CaNiIn in Pnma | r2SCAN | plasma frequency ωp 3.48 eV | root mean square (RMS) electron velocity on the Fermi surface 4.29 ×10⁵ m/s | resistivity–mean free path product (ρλ) 18.6 ×10⁻¹⁶ Ω m² | smallest intraband plasma frequency 3.26 eV | maximum Drude plasma frequency 3.77 eV | resistivity scaling figure of merit ρλ for the best axis 15.8 ×10⁻¹⁶ Ω m²
Hf5Co4Zn in P4/mmm | r2SCAN | plasma frequency ωp 2.75 eV | root mean square (RMS) electron velocity on the Fermi surface 3.46 ×10⁵ m/s | resistivity–mean free path product (ρλ) 26.4 ×10⁻¹⁶ Ω m² | smallest intraband plasma frequency 0.79 eV | maximum Drude plasma frequency 3.32 eV | resistivity scaling figure of merit ρλ for the best axis 18.5 ×10⁻¹⁶ Ω m²
Zr4NSe5 in C2/m, monoclinic | r2SCAN | plasma frequency ωp 2.20 eV | root mean square (RMS) electron velocity on the Fermi surface 3.56 ×10⁵ m/s | resistivity–mean free path product (ρλ) 39.3 ×10⁻¹⁶ Ω m² | smallest intraband plasma frequency 0.99 eV | maximum Drude plasma frequency 3.41 eV | resistivity scaling figure of merit ρλ for the best axis 17.1 ×10⁻¹⁶ Ω m²
Mg-Pd-Al compound MgPd4Al3 in P4/mmm, tetragonal | r2SCAN | plasma frequency ωp 7.69 eV | root mean square (RMS) electron velocity on the Fermi surface 10.0 ×10⁵ m/s | resistivity–mean free path product (ρλ) 8.55 ×10⁻¹⁶ Ω m² | smallest intraband plasma frequency 7.49 eV | maximum Drude plasma frequency 7.79 eV | resistivity scaling figure of merit ρλ for the best axis 8.28 ×10⁻¹⁶ Ω m²
La4PdSi3 in Pmm2 | r2SCAN | plasma frequency ωp 2.19 eV | root mean square (RMS) electron velocity on the Fermi surface 2.80 ×10⁵ m/s | resistivity–mean free path product (ρλ) 31.1 ×10⁻¹⁶ Ω m² | smallest intraband plasma frequency 1.38 eV | maximum Drude plasma frequency 2.98 eV | resistivity scaling figure of merit ρλ for the best axis 18.4 ×10⁻¹⁶ Ω m²
CaLa2O2 (calcium lanthanum oxide) in I4/mmm, tetragonal | r²SCAN+rVV10 | plasma frequency ωp 2.70 eV | root mean square (RMS) electron velocity on the Fermi surface 4.08 ×10⁵ m/s | resistivity–mean free path product (ρλ) 29.7 ×10⁻¹⁶ Ω m² | smallest intraband plasma frequency 1.61 eV | maximum Drude plasma frequency 3.11 eV | resistivity scaling figure of merit ρλ for the best axis 22.7 ×10⁻¹⁶ Ω m²
BiRe2O6 (bismuth rhenium oxide) in C2/c, monoclinic | r2SCAN | plasma frequency ωp 2.41 eV | root mean square (RMS) electron velocity on the Fermi surface 3.35 ×10⁵ m/s | resistivity–mean free path product (ρλ) 30.2 ×10⁻¹⁶ Ω m² | smallest intraband plasma frequency 0.76 eV | maximum Drude plasma frequency 2.91 eV | resistivity scaling figure of merit ρλ for the best axis 19.5 ×10⁻¹⁶ Ω m²
Sc2Rh4Pd2B in I4/mmm | r2SCAN | plasma frequency ωp 4.18 eV | root mean square (RMS) electron velocity on the Fermi surface 3.62 ×10⁵ m/s | resistivity–mean free path product (ρλ) 11.3 ×10⁻¹⁶ Ω m² | smallest intraband plasma frequency 3.75 eV | maximum Drude plasma frequency 4.38 eV | resistivity scaling figure of merit ρλ for the best axis 10.4 ×10⁻¹⁶ Ω m²
La-Mn-Al compound LaMnAl4 in Pmma, orthorhombic | r2SCAN | plasma frequency ωp 2.05 eV | root mean square (RMS) electron velocity on the Fermi surface 3.26 ×10⁵ m/s | resistivity–mean free path product (ρλ) 42.0 ×10⁻¹⁶ Ω m² | smallest intraband plasma frequency 1.69 eV | maximum Drude plasma frequency 2.44 eV | resistivity scaling figure of merit ρλ for the best axis 32.0 ×10⁻¹⁶ Ω m²
La-Y-Mg compound LaYMg2 in Fm-3m, cubic | r2SCAN | plasma frequency ωp 3.17 eV | root mean square (RMS) electron velocity on the Fermi surface 3.12 ×10⁵ m/s | resistivity–mean free path product (ρλ) 15.9 ×10⁻¹⁶ Ω m²
SrMg6Ag4 in P-6m2 | r2SCAN | plasma frequency ωp 5.31 eV | root mean square (RMS) electron velocity on the Fermi surface 7.00 ×10⁵ m/s | resistivity–mean free path product (ρλ) 13.0 ×10⁻¹⁶ Ω m² | smallest intraband plasma frequency 4.58 eV | maximum Drude plasma frequency 6.53 eV | resistivity scaling figure of merit ρλ for the best axis 9.65 ×10⁻¹⁶ Ω m²
LaRhAl4Ge2 (lanthanum rhodium aluminum germanide) in P4/mmm, tetragonal | r2SCAN | plasma frequency ωp 3.28 eV | root mean square (RMS) electron velocity on the Fermi surface 5.25 ×10⁵ m/s | resistivity–mean free path product (ρλ) 26.1 ×10⁻¹⁶ Ω m² | smallest intraband plasma frequency 2.56 eV | maximum Drude plasma frequency 3.59 eV | resistivity scaling figure of merit ρλ for the best axis 22.6 ×10⁻¹⁶ Ω m²
HfZrCuZn in P4mm | r2SCAN | plasma frequency ωp 2.82 eV | root mean square (RMS) electron velocity on the Fermi surface 2.73 ×10⁵ m/s | resistivity–mean free path product (ρλ) 20.3 ×10⁻¹⁶ Ω m² | smallest intraband plasma frequency 2.71 eV | maximum Drude plasma frequency 3.04 eV | resistivity scaling figure of merit ρλ for the best axis 18.3 ×10⁻¹⁶ Ω m²
Y-Pd-Cu-Ga compound YPd4CuGa2 in R-3m, rhombohedral | r2SCAN | plasma frequency ωp 5.45 eV | root mean square (RMS) electron velocity on the Fermi surface 6.21 ×10⁵ m/s | resistivity–mean free path product (ρλ) 11.1 ×10⁻¹⁶ Ω m² | smallest intraband plasma frequency 4.15 eV | maximum Drude plasma frequency 5.99 eV | resistivity scaling figure of merit ρλ for the best axis 9.75 ×10⁻¹⁶ Ω m²
Ag-In compound Ag4In3 in I4/mmm, tetragonal | r2SCAN | plasma frequency ωp 6.91 eV | root mean square (RMS) electron velocity on the Fermi surface 11.2 ×10⁵ m/s | resistivity–mean free path product (ρλ) 12.4 ×10⁻¹⁶ Ω m² | smallest intraband plasma frequency 6.32 eV | maximum Drude plasma frequency 7.19 eV | resistivity scaling figure of merit ρλ for the best axis 11.3 ×10⁻¹⁶ Ω m²
Ti-Zn-In compound Ti12ZnIn3 in P4/mmm, tetragonal | r2SCAN | plasma frequency ωp 2.59 eV | root mean square (RMS) electron velocity on the Fermi surface 2.73 ×10⁵ m/s | resistivity–mean free path product (ρλ) 22.1 ×10⁻¹⁶ Ω m² | smallest intraband plasma frequency 2.42 eV | maximum Drude plasma frequency 2.68 eV | resistivity scaling figure of merit ρλ for the best axis 20.4 ×10⁻¹⁶ Ω m²
Au3Sn2Ge2 (gold tin germanide) in C2/m, monoclinic | r2SCAN | plasma frequency ωp 5.61 eV | root mean square (RMS) electron velocity on the Fermi surface 8.90 ×10⁵ m/s | resistivity–mean free path product (ρλ) 14.8 ×10⁻¹⁶ Ω m² | smallest intraband plasma frequency 4.99 eV | maximum Drude plasma frequency 6.27 eV | resistivity scaling figure of merit ρλ for the best axis 12.5 ×10⁻¹⁶ Ω m²
Ir-Pd-Al compound Ir2PdAl3 in P4/mmm, tetragonal | r2SCAN | plasma frequency ωp 5.30 eV | root mean square (RMS) electron velocity on the Fermi surface 9.45 ×10⁵ m/s | resistivity–mean free path product (ρλ) 17.4 ×10⁻¹⁶ Ω m² | smallest intraband plasma frequency 4.76 eV | maximum Drude plasma frequency 6.25 eV | resistivity scaling figure of merit ρλ for the best axis 13.7 ×10⁻¹⁶ Ω m²
TiSb (titanium antimonide) in P213, cubic | r2SCAN | plasma frequency ωp 3.44 eV | root mean square (RMS) electron velocity on the Fermi surface 4.09 ×10⁵ m/s | resistivity–mean free path product (ρλ) 17.6 ×10⁻¹⁶ Ω m²
Ti3RhIr2 in P4/mmm | r2SCAN | plasma frequency ωp 4.90 eV | root mean square (RMS) electron velocity on the Fermi surface 3.93 ×10⁵ m/s | resistivity–mean free path product (ρλ) 9.04 ×10⁻¹⁶ Ω m² | smallest intraband plasma frequency 4.76 eV | maximum Drude plasma frequency 5.15 eV | resistivity scaling figure of merit ρλ for the best axis 8.76 ×10⁻¹⁶ Ω m²
LaCrFeC2 (lanthanum chromium iron carbide) in I-4m2, tetragonal | r2SCAN | plasma frequency ωp 3.34 eV | root mean square (RMS) electron velocity on the Fermi surface 3.55 ×10⁵ m/s | resistivity–mean free path product (ρλ) 16.6 ×10⁻¹⁶ Ω m² | smallest intraband plasma frequency 3.08 eV | maximum Drude plasma frequency 3.46 eV | resistivity scaling figure of merit ρλ for the best axis 16.1 ×10⁻¹⁶ Ω m²
Ti2CN in R-3m | r2SCAN | plasma frequency ωp 6.20 eV | root mean square (RMS) electron velocity on the Fermi surface 6.57 ×10⁵ m/s | resistivity–mean free path product (ρλ) 8.79 ×10⁻¹⁶ Ω m² | smallest intraband plasma frequency 6.10 eV | maximum Drude plasma frequency 6.25 eV | resistivity scaling figure of merit ρλ for the best axis 8.72 ×10⁻¹⁶ Ω m²
Eu2Ni4GeSi3 in P4mm, tetragonal | r2SCAN | plasma frequency ωp 3.65 eV | root mean square (RMS) electron velocity on the Fermi surface 3.05 ×10⁵ m/s | resistivity–mean free path product (ρλ) 12.5 ×10⁻¹⁶ Ω m² | smallest intraband plasma frequency 2.99 eV | maximum Drude plasma frequency 3.94 eV | resistivity scaling figure of merit ρλ for the best axis 10.9 ×10⁻¹⁶ Ω m²
LaGd2Mg3Pd2Au in Amm2, orthorhombic | r2SCAN | plasma frequency ωp 2.34 eV | root mean square (RMS) electron velocity on the Fermi surface 2.62 ×10⁵ m/s | resistivity–mean free path product (ρλ) 25.5 ×10⁻¹⁶ Ω m² | smallest intraband plasma frequency 2.07 eV | maximum Drude plasma frequency 2.56 eV | resistivity scaling figure of merit ρλ for the best axis 23.0 ×10⁻¹⁶ Ω m²